Calculated properties

| formula | case | functional | remark | nearest-neighbor F-Cu distance (shortest) [Å] | Bader partial charge on the F solute [e] | Δδn (normal expansion, relative to clean GB) [Å] |
|---|---|---|---|---|---|---|
| F at the Σ3(111)[1-10] symmetric tilt CTB of fcc Cu | substituting for Cu, 6.02 solute atoms per nm² | r2SCAN | the solute's site lies off the boundary plane | 2.28 | -0.75 | 0.03 |